Simulation summary

| Crystal | Symmetry | Theory | Volume [Å³ per atom] |
|---|---|---|---|
| Tm2O2Se | P-3m1 | SevenNet-l3i5 (machine-learned potential) | 17 |
| B2CrV | Pm | PBEsol | 8 |